Computed values

1. O$_6$PbSrTi$_2$ (#123), -2% isotropic strain within the (001) plane: r2SCAN+rVV10 (remark: doubtful) m$_e$* 0.64 m0
2. AgBiSeTe (R3m), +1.2% biaxial strain in the (11-20) plane: DFT-PBEsol (remark: doubtful: the k-points may have missed a band edge, or a crossing of bands) m$_e$* 0.38 m0
3. O$_6$Pb$_2$SnTi (#123): TPSS m$_e$* 0.29 m0
4. Mg$_2$NbO$_6$Sc (#123): DFT-r2SCAN m$_e$* 0.34 m0
5. θ-Al$_2$O$_3$ (#12), +4.5% uniaxial strain parallel to [010]: DFT-PBEsol m$_e$* 0.35 m0
6. GaAl2PAs2 (P3m1), +1.5% uniaxial strain along [0001]: PBEsol+D3 m$_e$* 0.33 m0
7. ordered Hf$_{0.5}$Ti$_{0.5}$O$_2$ (#7), uniaxially strained by +1.5% along [001], zero transverse strain: DFT-PBEsol (remark: doubtful) m$_e$* 2.70 m0
8. pseudobrookite MgO$_5$Ti$_2$, +1% isotropic strain within the (100) plane: DFT-r2SCAN (remark: doubtful) m$_e$* 1.95 m0
9. B4 MgO, constrained to the ZnO lattice: TPSS m$_e$* 0.34 m0
10. BrNZr, sheet, +2% equibiaxial in-plane strain: RPBE m$_e$* 0.60 m0
11. ordered Ga$_{0.25}$Al$_{0.75}$P$_{0.25}$As$_{0.75}$ (#8), uniaxially strained by +1.6% along [010], zero transverse strain: SCAN (remark: doubtful) m$_e$* 0.13 m0
12. thortveitite-type Ge$_2$In$_2$O$_7$, +2.4% uniaxial strain parallel to [001]: DFT-PBEsol m$_e$* 0.23 m0